First-principles data

1. volume diffusion of nickel in rhodium: r2SCAN meta-GGA (remark: this method missed its lab check) activation energy including any defect formation 3.44 eV